{"compound": "Ni10Pd6B", "space_group": "Im-3m", "method": "DFT-r2SCAN", "ΔE_f [eV atom⁻¹]": 0.05}
{"compound": "Ba2AsF", "space_group": "I-42d", "method": "HSE06+D3", "magnetic moment per atom [μB/atom]": 0.00}
{"compound": "BaPr2Lu2O7", "space_group": "Cmc21", "method": "r2SCAN+rVV10", "average electron effective mass [m_0]": 1.93}
{"compound": "Mn2Ru3Si", "space_group": "Immm", "method": "DFT-r2SCAN", "ΔE_f [eV atom⁻¹]": -0.41}
{"compound": "La11Cr4ThN20", "space_group": "Cm", "method": "DFT-r2SCAN", "theoretical density [g/cc]": 7.05, "energy above the convex hull of competing phases [meV/atom]": 2, "E_coh per atom [eV atom⁻¹]": 5.84, "DOS at E_F [per eV per atom]": 0.18}
{"compound": "NaSiB6", "space_group": "Cmce", "method": "DD-r2SCANH", "computed band gap E_g [eV]": 3.02}
{"compound": "Cs2Zn3S4", "space_group": "Ibam", "method": "an optimally tuned hybrid (PBE-based, with a spin-orbit correction)", "offset of the lowest direct gap above the band gap, calculated with the optimally tuned hybrid [eV]": 0.00}
{"compound": "TiV9O25", "space_group": "P21/m", "method": "r2SCAN+U", "remark": "the magnetic order is undecided", "maximum magnetic moment on an individual atom [Bohr magnetons]": 0.76, "magnetization [T]": 0.03, "E(lowest non-FM order) − E(FM) [meV per magnetic atom]": 0.0}
{"compound": "ZnBeS2", "space_group": "Pmc21", "method": "DFT-r2SCAN", "theoretical density [g/cc]": 3.41, "energy above the convex hull of competing phases [meV/atom]": 26, "E_coh per atom [eV atom⁻¹]": 3.87}
{"compound": "Y2TcRh5B2", "space_group": "I4/mmm", "method": "DFT-r2SCAN", "magnetic moment per atom [μB/atom]": 0.20}
{"compound": "Na17CaMg18RhBi17", "space_group": "Pmm2", "method": "r2SCAN+rVV10", "theoretical density [g/cc]": 4.94, "energy above the convex hull of competing phases [meV/atom]": 63, "E_coh per atom [eV atom⁻¹]": 2.38}
{"compound": "Ti29N30", "space_group": "P-1", "method": "DFT-r2SCAN", "elongation of the Wulff shape": 1, "equilibrium crystal shape (ECS) flatness": 1, "area fraction of the dominant facet family in the Wulff shape [%]": 33, "average surface energy of the equilibrium crystal shape [J m⁻²]": 1.49, "formation energy at a particle size of 5 nm [eV atom⁻¹]": -1.792, "sphericity of the Wulff shape": 0.81}